TASK gives oxygen interstitial close to the amorphous Al2O3/amorphous InGa3Zn2O8 interface (in a-Al2O3 0.2 Å from interface 1, nearest neighbours 1 Ga + 1 O when q = +1, 2 Ga + 1 Zn when q = -2) (remark: one site in one model; a metastable level in HSE06; its depth differs with its charge; the same calculation in HSE06 missed its lab check) a Fermi level above the amorphous InGa3Zn2O8 VBM at which charge states 0 and -1 have equal formation energy of 1.15 eV and a Fermi level above the amorphous InGa3Zn2O8 VBM at which charge states -1 and -2 have equal formation energy of 0.94 eV.
PBEsol on HSE06 geometries predicts that S on O's site next to Sn on Hf's site in monoclinic HfO2 in P21/c (charge -1, spin 1/2, on the O site with 3 Hf at a mean 2.08 Å, about C1 symmetry, nucleus: Hf with 7 O at 2.06 to 2.20 Å, 3.88 Å from the atom with the most spin) (remark: this charge is never the stable one; the isotropic part lacks core polarization) has an A_iso(¹⁷⁷Hf) of 12.8 MHz and a ¹⁷⁷Hf dipolar HFC A_dip (A∥ = A_iso + 2A_dip) of 1.04 MHz.
r2SCAN predicts that an Al atom (bonded to 3 O at 1.72 to 1.77 Å and 1 C at 1.89 Å; bonded to the added C; 2.8 Å into the amorphous Al2O3 from the electrode's outer plane) at C on O's site (0.9 Å outside the electrode's outer plane) in a stack of amorphous Al2O3 between Mo(110) electrodes with 6.2 more O per nm² (remark: one small model of the interface; the stack has a lower, rebuilt form; includes a wider rearrangement of the stack; atoms move off their sites) has a ground-state QTAIM charge of Al of 2.53 e and a number of extra electrons on the core-ionised atom in bands within approximately 1 eV of the Fermi level of 0.01.
r2SCAN+rVV10 predicts that a bilayer of α-In2Se3-type Al2Te3 (fourfold side down) midway between AbBcA BaAcB and AbBcA CbBaC stacking (stacking notation starts at the bottom, capitals mark anions) (remark: not checked against measurements; rough, as the gap is nearly or fully closed) has an energy relative to AbBcA BaAcB stacking of 18.49 meV per unit cell, a distance from the top atomic plane of the lower layer to the bottom atomic plane of the upper layer of 3.704 angstrom and an electrostatic potential step Δφ across the slab (vacuum above minus below) of -2522.2 mV.
harmonic transition-state theory on RPBE//rev-vdW-DF2 predicts that the decomposition of H2O* to OH* + H* over silicon-terminated tetragonal WSi2(112) with preadsorbed oxygen (14.5 atoms/nm²) (simulation cell of 1.24 nm² in the surface plane) (remark: the surface itself rearranges; the layer rearranges into a lower form than its reference; the layer rearranges into a higher form than its reference, and a lower one may exist; the layer has a lower arrangement that the search missed; may include a further rebuilding of the surface; only an estimate, as no saddle converged) has a base-10 logarithm of the per-site reverse rate constant in s⁻¹ at 300 °C and unit coverages of -9.0.
r2SCAN on r2SCAN+rVV10 geometries predicts that one Kr atom in a-MgSiO3 (most stable site in a single supercell, center 2.33 Å from the nearest unperturbed host atom, shortest guest–host distance d(Kr–O) = 2.74 Å) (remark: not checked against measurements; a learned potential made the glass; bonds of the glass change) has an E_sol (vs. free gas, < 0 if bound) of 1.09 eV.
r2SCAN+rVV10 gives SiMe2(NMe2)2 adsorbed on hydroxylated bixbyite In2O3(111), with 3.4 bridging OH per nm² (coverage 0.56 per nm², intact) a total Bader charge summed over the adsorbate atoms, net of nuclear charge of 0.09 e and a ΔE_vac on adsorption of -0.47 eV.
DD-r2SCAN predicts that germanium replacing hafnium (GeHf) in HZO (HfZrO4) in Pc (total magnetic moment 1 μB for q = +1 and 0 μB for q = 0) has a ΔQ in the one-dimensional configuration coordinate diagram (+1/0) of 3.63 amu^½ Å and a ΔR_max between charge states +1 and 0 of 0.26 angstrom.
LAK on r2SCAN geometries gives an In atom (bonded to 5 O; 3.29 Å from the defect) at an O vacancy holding two H (charge +2; as one H on metal and a hydroxyl; the missing O was bonded to 1 In and 3 Zn; nearest metals In at 1.9 Å, Zn at 2.2 Å, Zn at 2.2 Å, Zn at 2.3 Å and In at 3.3 Å) in amorphous oxide of In and Zn in the atomic ratio 1:3 (remark: such values missed their lab check, which had only other elements; a learned potential made the glass) a quadrupole coupling constant C_Q of ¹¹⁵In of 286 MHz.
PBEsol (partly with r2SCAN force constants) + T-matrix and Boltzmann transport predicts that iron replacing boron (FeB) in boron nitride (BN) in F-43m (q = -2, S = 3/2, without phonon–carrier scattering, n_def = 1×10²⁰ cm⁻³) (remark: the same calculation in r2SCAN missed its lab check on dopants that give free carriers; the defect's scattering is probably a little low; leaves out scattering by the defect's spin or reorientation; from a small supercell, whose images affect the defect strongly) has a mean defect-induced phonon scattering rate at 3 THz of 0.70 ns⁻¹, a mean defect-induced phonon scattering rate at 4 THz of 3.5 ns⁻¹, a mean defect-induced phonon scattering rate at 6 THz of 380 ns⁻¹, a mean defect-induced phonon scattering rate at 8 THz of 100 ns⁻¹, a mean defect-induced phonon scattering rate at 12 THz of 92 ns⁻¹ and a mean defect-induced phonon scattering rate at 16 THz of 160 ns⁻¹.
HSE06 ΔSCF on r2SCAN geometries predicts that an O atom (neighbours Ga at 1.86 Å (which has 5 O), Ga at 1.89 Å (5 O), In at 2.11 Å (5 O)) in amorphous indium gallium zinc oxide with an atomic ratio of In:Ga:Zn = 1:4:1 (pristine structure from quench run 7) (remark: not checked against measurements; a learned potential made the glass) has an O 1s BE shift vs. mean O BE of the defect-free film of -0.28 eV.
r2SCAN + one-dimensional multiphonon theory with HSE06 coupling gives an indium vacancy complexed with aluminum replacing zinc (VIn–AlZn) in IGZO (InGaZnO4) in P2/m (ordered cation arrangement, at the In site with 6 O nearest neighbours, mean distance 2.19 Å, net magnetization 1 μB in charge state -1 and 0 μB in charge state -2) (remark: from an extrapolated curve; near or past the s-wave limit, so it only shows fast capture; such values missed their lab check badly, and real capture can be far faster) a direct multiphonon hole capture cross-section at 300 K, charge state -2 of 8.7e-14 cm².
optB86b-vdW on r2SCAN geometries predicts that indium diffusion via vacancies in hafnium nitride (HfN) in Fm-3m (on the N sublattice, in a pair with one N vacancy) (remark: not checked against measurements; activation energies built on it missed their lab check) has a migration energy for three-dimensional diffusion of 3.23 eV and a peak energy of the highest impurity–vacancy exchange step, measured from the most strongly bound impurity–vacancy pair of 2.69 eV.
rev-vdW-DF2 gives Al(CH3)3 adsorbed on Al-terminated Al3Ti(110) precovered with 3.6 N(CH3)2 per nm² (1.4 nm² cell) (remark: an adsorbed state may be short-lived; it may split as it lands) a q_Bader(ads) of -0.03 e, a Δφ on adsorption of 0.04 eV and a highest harmonic vibrational frequency of the adsorbate of 3010 cm^-1.
r2SCAN+rVV10 predicts that cubic rocksalt (B1) GaN with zinc and molybdenum substituting 25% and 8.33% of the cations, respectively (zero stress, one Ga32Zn12Mo4N48 special quasirandom structure (SQS)) (remark: not checked against measurements) has a lattice parameter a of 4.269 angstrom.
ωB97M-V/SMD//B3LYP-D4 gives the aqueous-phase attack of the HF2⁻ ion that cleaves the Si–N bond of Si(OH)3-NHSiH3 (a cluster representing silicon nitride) (microsolvated by 2 extra waters, 1 mol/L etchant, associative route, not the most favorable path found) (remark: this method missed its lab check; ωB97M-V's Si-N barriers are far below those from measured etch rates) a Δ‡G at 25 °C (greatest increase from the reactants or any preceding local minimum) of 57.5 kJ/mol.
a mean-field microkinetic model on RPBE//rev-vdW-DF2 (worse than guessing on published processes) gives thermal ALD of TiSi2 with TiF4 precursor followed by SiH2I2 co-reactant on TiSi2(021) (C49 phase, Si termination, a < c < b) (doses: 10 Pa for 2 s then 100 Pa for 10 s, with 5 s purges) (remark: this model missed its lab check; some by-products' volatility is assumed; no growth of TiSi2; that may be false, as this functional puts deposition too far uphill) a net growth per cycle (GPC) of Si at 400 °C of 0.00 atoms/nm² and a net growth per cycle (GPC) of Ti at 400 °C of 0.00 atoms/nm².
r2SCAN+rVV10 with HSE06 band edges predicts that rhenium replacing hafnium (ReHf) in 1T-hafnium disulfide (for atomic reservoirs at Δμ(Re) = 0 eV and Δμ(Hf) = 0 eV, zero being the pure element) (remark: the defect may not keep this charge in a larger cell; not checked against measurements) has an energy of formation for net charge +3 with the electron chemical potential at the VBM of 4.69 eV.
PBEsol on rescaled r2SCAN geometries predicts that the Mo_Ru + O_i defect complex in ruthenium (Ru) in P6_3/mmc (supercell, N_sites = 96) (remark: not checked against measurements; only an order of magnitude, with no vibrational entropy) has a log10 of the equilibrium association constant K = [XY]/([X][Y]) in dilute solution at 100 °C (pair and free-solute concentrations per host atom) of 7.0 and a log10 of the equilibrium association constant K = [XY]/([X][Y]) in dilute solution at 400 °C (pair and free-solute concentrations per host atom) of 4.1.
PBEsol ΔSCF on r2SCAN+rVV10 geometries predicts that a Cl atom (bonded to Ta) of intact adsorbed TaCl5 on hydroxylated (-111) surface of monoclinic ZrO2 with 4.5 bridging OH groups per nm² (coverage 0.75 × 10¹⁴ cm⁻²) (remark: not checked against measurements; a bond of the surface opens) has a Cl 2p3/2 BE shift from the 5-atom average of Cl bonded to Ta in gas-phase TaCl5 of -3.02 eV.
PBEsol on HSE06 geometries predicts that vanadium replacing silicon complexed with magnesium replacing silicon in 4H-silicon carbide (4H polytype, charge 0, spin 1/2, on the hexagonal site of Si and the quasi-cubic site of Si, about C1 symmetry, nucleus: V with 4 C at 1.82 to 1.94 Å, part of the defect, 4.98 Å from the atom with the most spin) (remark: not checked against measurements) has a vanadium-51 quadrupolar coupling C_Q of 3.38 MHz.
RPBE//rev-vdW-DF2 predicts that the reaction Ti(NH2)Cp2* + H* → Ti(NH2)(Cp)* + CpH* on N/Ti-terminated TiN(100) (remark: the saddle is only one stage's, and another may be higher; the barrier may be far too high, as the path may not begin at the reactant's lowest pose; DFT didn't follow the whole path) has an energy barrier measured from the isolated adsorbed reactants of 1.13 eV.
collision-limit rate theory on ωB97M-V//ωB97X-D3(BJ) gives the protolytic elimination of HCl from RhH2Cl + H2 to form RhH3 in the gas phase (remark: this method missed its lab check on rates; no saddle was found, and the real rate may be far lower) a log10 k_∞ at 100 °C (upper limit, k_∞ in cm³ molecule⁻¹ s⁻¹) of -12.3, a log10 k_∞ at 200 °C (upper limit, k_∞ in cm³ molecule⁻¹ s⁻¹) of -11.6, a log10 k_∞ at 300 °C (upper limit, k_∞ in cm³ molecule⁻¹ s⁻¹) of -11.1 and a log10 k_∞ at 400 °C (upper limit, k_∞ in cm³ molecule⁻¹ s⁻¹) of -10.8.
r2SCAN with half a core hole gives an O atom (neighbours Ga at 1.89 Å (which has 4 O), Zn at 1.95 Å (4 O), Zn at 2.12 Å (5 O), Zn at 2.17 Å (4 O)) in amorphous indium gallium zinc oxide with an atomic ratio of In:Ga:Zn = 1:1:4 (pristine structure from quench run 5, 1 eV line broadening, absolute energy scale set by the measured peak of ZnO) (remark: such values missed their lab check; a learned potential made the glass) a photon energy at which the O K-edge absorption cross section first reaches 0.25 Mb of 532.31 eV, a centroid energy of the O K-edge absorption spectrum between 528 and 548 eV of 538.79 eV and an energy of the sole O K-edge XANES peak of 537.0 eV.
optB88-vdW//rev-vdW-DF2 gives cleavage of CHC* into C2* and H* on CsCl-structured RuSi(110) with Ru/Si termination and 14.4 preadsorbed Si per nm² (simulation cell of 0.97 nm² in the surface plane) (remark: not checked against measurements; an adsorbed state may be short-lived; the surface itself rearranges) a reaction energy relative to isolated adsorbed species, without coadsorbate interactions of 0.60 eV.
LDA gives monoclinic (P21/c) HfO2 with La on 12.5% of the cation sites, Si on 6.25% of the cation sites and compensating vacancies on 3.12% of the O sites (stress-free, one quasi-random Hf26La4Si2O62 cell) (remark: not checked against measurements; a more distorted form of the stress-free monoclinic phase is lower) a shortest edge length of the pseudo-cubic unit cell of 5.135 angstrom, an intermediate pseudocubic lattice parameter of 5.137 angstrom and a longest pseudocubic lattice constant of 5.292 angstrom.
LAK on r2SCAN geometries gives an In atom (neighbours O at 2.13, 2.17, 2.19, 2.29, 2.35 and 2.44 Å; nearest metal Zn at 3.07 Å; 3.6 Å from the defect) at an O vacancy holding one H (charge 0; as H on metal; the missing O was bonded to 1 In, 1 Ga and 2 Zn; nearest metals Zn at 1.8 Å, Ga at 1.9 Å, Zn at 2.1 Å, In at 2.6 Å and Zn at 3.3 Å) in amorphous indium gallium zinc oxide with an atomic ratio of In:Ga:Zn = 4:2:3 (remark: a learned potential made the glass; it may ionize in a larger cell; this form is never the stable one in HSE06) a s contribution to the local spin moment in the PAW sphere of 0.005 electrons, a p spin population ρ_p inside the atom's PAW sphere of -0.001 electrons and a local d spin magnetization in the PAW sphere of 0.000 electrons.
HSE06 on r2SCAN geometries predicts that InGaZnO4 (R3m) with Sb on 25% of the Ga sites (3.1×10²¹ cm⁻³) (crystal with Ga and Zn in separate layers, periodic array of neutral dopants, at the undoped r2SCAN lattice, site symmetry m, no spin-orbit coupling) (remark: not checked against measurements) has a doping-induced shift of the lowest sublevel of the split valence band edge of -0.092 eV, a share of the valence-band-edge spectral weight in the lowest split level of 38 %, an energy shift upon doping of the second-lowest component of the split valence band maximum of 0.009 eV and a spectral weight in the next-to-lowest level arising from valence band edge splitting of 40 %.
r2SCAN with HSE06 band edges gives an interstitial nickel atom (Ni(i)) in tetragonal magnesium fluoride (remark: a lower state may be missing; less sure for a partly filled d or f shell; the host's gap may be too narrow) a (+/0) donor level above the valence band of 7.11 eV, a donor ionization energy (+/0) of 2.36 eV, an acceptor ionization energy (0/−) of 8.92 eV and a (0/−) acceptor level below the conduction band of 0.55 eV.
PBEsol predicts that the Mg impurity on the (111) surface of copper (Cu) in Fm-3m (unreconstructed (557) slab with close-packed, square-faceted steps and 12.4 Å terraces, Mg incorporated into the step edge on Cu lattice sites at 7.6 Å intervals) has a height relative to the unrelaxed step edge of 0.16 angstrom, a lateral position relative to the bulk-terminated step edge (lower-terrace side positive) of 0.16 angstrom and a minimum Mg-Cu distance of 2.61 angstrom.
HSE06 gives the sulfur–vacancy pair (VC–SC) in diamond (carbon) (lowest formation energy configuration for each q) a V_rel (q = -1, E_F = VBM) of 2.7 Å³, a relaxation volume for q = -1, E_F at the CBM of 1.8 Å³, a slope of defect formation energy vs. (001) biaxial tensile strain, charge state -1, Fermi level at VBM of -138 meV/%, a minimum ∂E_form/∂ε over orientations, uniaxial tension along [110] with lateral relaxation, charge state -1, Fermi level at E_v of -195 meV/% and an upper limit over orientations of the formation energy vs. tensile strain slope, uniaxial stress along [110], charge -1, Fermi energy at the valence band edge of 58 meV/%.
BEEF-vdW on rev-vdW-DF2 geometries gives an ordered monolayer of the aminosilane C15H35NOSi (O-H* + R-SiMe2(NMe2) → O-SiMe2R* + HNMe2, R = 11-hydroxyundecyl) on OH-terminated α-Al2O3(0001) with a bridging OH density of 15.3 nm⁻² (2.04 molecules per square nanometre, with 2 in the computational cell) (remark: not checked against measurements) a monolayer formation energy per molecule from the uncoated substrate and the vapor (negative values favorable) of -0.78 eV.